Calculated properties

| compound | case | theory | remark | ΔE_rxn (species adsorbed separately) [eV] |
|---|---|---|---|---|
| elementary step BH₂* + * → BH* + H* on Mo(110) | - | rev-vdW-DF2 | not checked against measurements | 0.10 |
| the reaction cyclo[CH2CH2CH2CHCHCH]* → chd* + H* on Ni(111) | chd: 1,3-cyclohexadiene | optB88-vdW//rev-vdW-DF2 | not checked against measurements | -0.02 |
| reaction Al(CH3CH(CH2)CH3)* + H* → Al* + CH3CH(CH3)CH3* on Al-terminated θ-CuAl2(001) | - | optB88-vdW//rev-vdW-DF2 | this method puts whole depositions too far uphill | -0.48 |
| SiH₃CH₂CHCH₂(a) → SiH₂CH₂CHCH₂(a) + H(a) on NiSi(111)-Ni/Si | - | optB88-vdW//rev-vdW-DF2 | not checked against measurements | -0.87 |